At the r2SCAN level, an In atom (bonded to 6 O at 2.08 to 2.25 Å) in amorphous ternary oxide containing indium and gallium in a mole ratio of 3 to 1 (melt-quench model no. 7, without defects) (remark: such values missed their lab check, which had only other elements; a learned potential made the glass) shows a ¹¹⁵In quadrupolar coupling constant C_Q of 142 MHz and an asymmetry parameter of the nuclear quadrupole interaction of 0.35.

At the B3LYP-D4/C-PCM level, the first transition state in the aqueous cleavage of the Ge-Ge bond of GeH2(OH)-GeH3 (a cluster model of germanium) by OH⁻ with N(CH3)4⁺ (3 further explicit waters, etchant at 1 mol/L, its parts already together, associative path; at this point: Ge-O forms and H transfer) shows a d(Ge–Ge) for the bond to the leaving group of 2.430 Å, a modulus of the imaginary frequency ωi of 884 cm-1, a d(Ge–O) of the forming bond of 2.642 Å and an angle θ between the incipient bond and the bond to the leaving group (LG) of 79 deg.